Simulation summary

Formula  System  Theory  Remark  Result
SiO2 (amorphous, 4.1 surface F per nm²)  reaction F* + Hf(MeCp)2Me(OMe) → Me* + Hf(MeCp)2F(OMe) (Hf(MeCp)2Me(OMe) = methoxo(methyl)bis(methylcyclopentadienyl)hafnium), cell footprint 1.45 nm²  r²SCAN+rVV10  not checked against measurements; one patch of a glass that a learned potential made; the slab has a lower form  ΔE_rxn (separated reactants → adsorbed products) -1.44 eV; overall energy change of reaction from isolated reactants to isolated products -0.75 eV; energy required to desorb the gaseous product 0.68 eV
HfO2 (amorphous, 6.7 surface F per nm²)  reaction HfCp(NMe2)3 → Hf(C5H5)(NMe2)2* + NMe2* (HfCp(NMe2)3 = (cyclopentadienyl)tris(dimethylamido)hafnium), cell footprint 1.19 nm²  rev-vdW-DF2//r²SCAN+rVV10  not checked against measurements; one patch of a glass that a learned potential made; the slab has a lower form  annealed-surface reaction energy, separated reactants to adsorbed products -1.97 eV
clean TiN(100)  reaction Mn(EtCp)2 → C14H17Mn* + H* (by C-H scission, on the surface's metal atoms; Mn(EtCp)2 = bis(ethylcyclopentadienyl)manganese), cell footprint 1.16 nm²  optB88-vdW//r²SCAN+rVV10  not checked against measurements; the gas's spin state is unsure; the product is barely a minimum  ΔE_rxn (separated reactants → adsorbed products) -2.19 eV
bare Ru(0001)  reaction HfCl4 → HfCl3* + Cl* at a full inhibitor layer of 1-hexene (bound by BuCHCH2 → C6H11* + ½ H2; 4.4 per nm²), 1.57 nm² cell  r²SCAN+rVV10  not checked against measurements; the inhibitors move aside, over an unknown barrier  ΔE_rxn (separated reactants → adsorbed products) -0.54 eV